Calculated properties

Formula  Space group  Theory  DMC atomization energy per atom [eV atom⁻¹]  measured
CsSrBr₃  Pnma, #62  diffusion Monte Carlo on cohesion (with LDA's fixed nodes)  3.69  -
BaZrN₂  P4/nmm, #129  diffusion Monte Carlo on cohesion (with LDA's fixed nodes)  5.95  -
NaSrI₃  R-3, #148  diffusion Monte Carlo on cohesion (with LDA's fixed nodes)  3.14  -
rock-salt BaSe  Fm-3m  diffusion Monte Carlo on cohesion (with LDA's fixed nodes)  4.64  cohesive energy 191 kcal/mol (298 K)